First-principles data

NCCHO* fragmentation step giving HCO* + CN* on an Cu(111) slab by optB88-vdW//rev-vdW-DF2 (remark: not checked against measurements) -> reaction energy at infinite separation of the adsorbed species 0.06 eV
reaction Ru(dmbd)(CO)2* → Ru(CO)2* + dmbd* on Ru/Si-terminated CsCl-type RuSi(110), dmbd: 2,3-dimethylbutadiene by RPBE//rev-vdW-DF2 (remark: this method puts whole depositions too far uphill) -> reaction energy at infinite separation of the adsorbed species 0.36 eV
elementary step CHCHCHCHC* + * → CCHCHCHC* + H* on Rh(111) by RPBE//rev-vdW-DF2 (remark: not checked against measurements) -> reaction energy at infinite separation of the adsorbed species -0.27 eV
CH3N(CH)CH2CH2N(CH2)CH3* → CH3N(C)CH2CH2N(CH2)CH3* + H* on Al/Co-terminated CoAl(110) by RPBE//rev-vdW-DF2 (remark: not checked against measurements) -> reaction energy at infinite separation of the adsorbed species -1.53 eV
amorphous TiO2 surface bearing 4.1 OH groups per nm², reaction aniline → aniline* (which only swaps a proton with the surface), 1.46 nm² supercell by r2SCAN+rVV10 (remark: not checked against measurements; one patch of a glass that a learned potential made; other bonds change too; the step only swaps a proton, and leaves the molecule whole) -> ΔE, separated reactants → adsorbed products -1.22 eV
reaction C2* → 2 C* on Sc/Si-terminated ScSi(010) (axes c < a < b) by RPBE//rev-vdW-DF2 (remark: not checked against measurements) -> reaction energy at infinite separation of the adsorbed species 1.60 eV
elementary step H2* + F* → HF* + H* on tetragonal MoSi2(112) with Si termination by RPBE//rev-vdW-DF2 (remark: not checked against measurements) -> reaction energy at infinite separation of the adsorbed species 0.95 eV
CH3C(CH3)N + O → CH3C(CH2)N + OH reaction with all species adsorbed on Co(0001) by optB88-vdW//rev-vdW-DF2 (remark: not checked against measurements) -> reaction energy at infinite separation of the adsorbed species 0.37 eV
H–H bond cleavage (H2* → 2 H*) on Ru(0001) at a Cp precoverage of 1.3 per nm², surface cell area 1.59 nm² by RPBE//rev-vdW-DF2 (remark: not checked against measurements) -> reaction energy at infinite separation of the adsorbed species -0.71 eV
elementary step SiCl2* + * → SiCl* + Cl* on tetragonal WSi2(112) with Si termination by optB88-vdW//rev-vdW-DF2 (remark: not checked against measurements) -> reaction energy at infinite separation of the adsorbed species -0.25 eV
SiH2Cl2* → SiH2Cl* + Cl* on Si-terminated C54-TiSi2(111) with 8.8 Br/nm² preadsorbed, surface cell area 1.36 nm² by RPBE//rev-vdW-DF2 (remark: not checked against measurements; the surface itself rearranges; the layer rearranges into a lower form than its reference; an adsorbed state may be short-lived; the layer has a lower arrangement that the search missed; the search may have missed a lower arrangement of the layer; may include a further rebuilding of the surface; the layer is metastable) -> reaction energy at infinite separation of the adsorbed species 1.45 eV
Al(CH3CH(CH2)CH3)* → Al* + CH3CH(CH2)CH3* on Al/Rh-terminated RhAl(110) by r2SCAN+rVV10//rev-vdW-DF2 (remark: this method puts whole depositions too far uphill) -> reaction energy at infinite separation of the adsorbed species 0.92 eV
OH* → H* + O* on Al-terminated θ-CuAl2(001) by r2SCAN+rVV10//rev-vdW-DF2 (remark: not checked against measurements) -> reaction energy at infinite separation of the adsorbed species -0.54 eV
reaction Sc(cyclo[CCHCHCHCH])CpCl* → ScCpCl* + cyclo[CCHCHCHCH]* on Al/Sc-terminated Al3Sc(111) by RPBE//rev-vdW-DF2 (remark: this method puts whole depositions too far uphill) -> reaction energy at infinite separation of the adsorbed species -0.07 eV
Si(110) capped by a monolayer of H, one on each topmost Si, etch step (*Si)(*SiH)2SiCl + Cl(g) → (*SiH)2SiCl2 + *Si• (Cl• breaking the Si-Si back bond), 1.25 nm² surface cell by RPBE//r2SCAN+rVV10 (remark: not checked against measurements; without the halogen atom's spin-orbit coupling) -> reaction energy referenced to the separated reactants -1.37 eV
BPSG (Si28B6P4O75 model, Si:B:P = 14:3:2), reaction B-O + H2O → B-OH + H-O of one molecule with one B-O bond, lowest located in a site search for this bond type by r2SCAN on r2SCAN+rVV10 geometries (remark: the same calculation in r2SCAN+rVV10 missed its lab check on reaction energies; the glass is a bond-switching model) -> product-state energy with the free molecule plus empty glass as the zero of energy (negative = more stable) -0.73 eV
MoO2Br2 + Zn → MoO2Br + ZnBr reaction with all species adsorbed on Mo(110) by RPBE//rev-vdW-DF2 (remark: this method puts whole depositions too far uphill) -> reaction energy at infinite separation of the adsorbed species 0.21 eV
otherwise H-covered Si(001)-2×1, reaction SnH3* + H* → SnH2* + H2(g) (elimination from an adsorbed fragment; the group's H leaves with the other site's H) at neighbouring atoms of two dimers in one row (Ge-SnH3 and Ge-H), 2.36 nm² cell by HSE06-D3(BJ)//r2SCAN+rVV10 (remark: not checked against measurements; the path's product lies well above the lowest) -> energy of reaction to the separated products 1.79 eV
Al(N(CH3)3)(ads) → Al(ads) + N(CH3)3(ads) on Ir(111) by RPBE//rev-vdW-DF2 (remark: this method puts whole depositions too far uphill) -> reaction energy at infinite separation of the adsorbed species 1.08 eV
a-SiO2 with 4.1 Si-CH3 groups/nm², etch step (*O)3Si(CH3) + HF(g) → (*O)3SiF + CH4(g) (HF replacing CH3), Si site with initial Si-O bond lengths of 1.61, 1.64 and 1.66 Å and Si-C of 1.84 Å, cleavage of the 1.84 Å bond, 1.45 nm² surface cell by HSE06-D3(BJ)//r2SCAN+rVV10 with a CCSD(T) cluster correction (remark: not checked against measurements; may include the release of crowding strain; one patch of a glass that a learned potential made; one site of one small amorphous model) -> E_rxn (non-interacting products minus non-interacting reactants) -1.67 eV, energy of the adsorbed products relative to the separated reactants -1.79 eV, desorption energy of the gas-phase product 0.12 eV
surface reaction Hf(HN(CH3)2)(NH2)(ads) → Hf(NH2)(ads) + HN(CH3)2(ads) on HfN(100), Hf/N-terminated by r2SCAN+rVV10//rev-vdW-DF2 (remark: this method puts whole depositions too far uphill; the program warned about an electronic state) -> reaction energy at infinite separation of the adsorbed species 0.02 eV
CHOH(a) → CH(a) + OH(a) at the Si-terminated NbSi2(10-12) surface by r2SCAN+rVV10//rev-vdW-DF2 (remark: not checked against measurements; the surface itself rearranges) -> reaction energy at infinite separation of the adsorbed species -2.12 eV
ZrSiO4 with an amorphous structure, reaction Si-O + H2O → Si-OH + H-O of one molecule with one Si-O bond, for cleavage of one typical 1.58 Å bond between the Si under attack (bound to 4 O) and the departing O (bound to 1 Si and 1 Zr, bond angle 140°) by r2SCAN on r2SCAN+rVV10 geometries (remark: the same calculation in r2SCAN+rVV10 missed its lab check on reaction energies; a learned potential made the glass; other bonds change too; the search is unsure in glasses with a metal; the attacked bond doesn't fully break) -> product-state energy with the free molecule plus empty glass as the zero of energy (negative = more stable) 0.59 eV
amorphous Ta2O5 with 4.7 OH per nm², reaction O-H* + Zr(NMe2)4 → O-Zr(NMe2)3* + HNMe2 (first ligand exchange), 1.27 nm² cell by HSE06-D3(BJ)//r2SCAN+rVV10 (remark: not checked against measurements; one patch of a glass that a learned potential made; other bonds change too) -> reaction energy with both reactants and products at infinite separation -1.88 eV, product desorption energy 0.32 eV
amorphous Al2O3 surface bearing 7.2 OH groups per nm², reaction [C4H10O3Si]H* + MoO2Cl2 → [C4H10O3Si]MoO2Cl* + HCl at a full inhibitor layer of butyltrihydroxysilane (bound by Si(nBu)(OH)3 + OH* → SiC4H11O3* + H2O; 3.6 per nm²), less one molecule per cell,, 1.11 nm² supercell by rev-vdW-DF2//r2SCAN+rVV10 (remark: not checked against measurements; one patch of a glass that a learned potential made; the reference layer relaxed to a lower form; the slab has a lower form) -> ΔE, separated reactants → adsorbed products -0.19 eV
the reaction Al(CH3)2Cl* → Al(CH3)2* + Cl* on Al-terminated RuAl(100) by rev-vdW-DF2 (remark: this method puts whole depositions too far uphill) -> reaction energy at infinite separation of the adsorbed species 0.54 eV
the reaction Rh(acac)* → Rh* + acac* on Si-terminated MnP-type RhSi(011) (axes b < a < c), acac: acetylacetonate by optB88-vdW//rev-vdW-DF2 (remark: this method puts whole depositions too far uphill) -> reaction energy at infinite separation of the adsorbed species 0.85 eV
bare (110) face of tungsten, reaction Hf(NMe2)4 → C8H23HfN4* + H* (by C-H scission; Hf(NMe2)4 = tetrakis(dimethylamido)hafnium) at a full inhibitor layer of (dimethylamino)trimethylsilane (bound by SiMe3(NMe2) → SiC5H14N* + ½ H2; 2.0 per nm²), 1.48 nm² supercell by r2SCAN+rVV10 (remark: not checked against measurements; the inhibitors move aside, over an unknown barrier) -> ΔE, separated reactants → adsorbed products -0.45 eV
otherwise H-covered Ge(110), reaction SiH2(g) → SiH2* (addition to dangling bonds; the Si atom bridges the two sites) at two bonded surface atoms (bare Ge and bare Ge), 1.36 nm² cell by rev-vdW-DF2//r2SCAN+rVV10 (remark: not checked against measurements; a structure isn't fully relaxed) -> energy of reaction, from isolated reactants to product -2.28 eV
*Ti(N(CH3)2)2Cl2 + *AlCl3 → *Ti(N(CH3)2)2Cl + *AlCl4 on Al3Ti(110) (Al-terminated) by optB88-vdW//rev-vdW-DF2 (remark: this method puts whole depositions too far uphill) -> reaction energy at infinite separation of the adsorbed species 0.49 eV
the reaction cyclo[CCCHCHCH]* → CHCHCCCH* on Co/Si-terminated CoSi(100) precovered with 16.2 Si per nm², 1.17 nm² cell by r2SCAN+rVV10//rev-vdW-DF2 (remark: not checked against measurements; the surface itself rearranges; the layer rearranges into a lower form than its reference; an adsorbed state may be short-lived; the layer is metastable; the slab's lower magnetic state isn't used) -> reaction energy at infinite separation of the adsorbed species 1.27 eV
the reaction SiH4* + Cl* → SiH3* + HCl* on Si/Ti-terminated Ti5Si3(0001) by r2SCAN+rVV10//rev-vdW-DF2 (remark: not checked against measurements; run without spin, with rev-vdW-DF2's change with spin added; the program warned about an electronic state) -> reaction energy at infinite separation of the adsorbed species 2.81 eV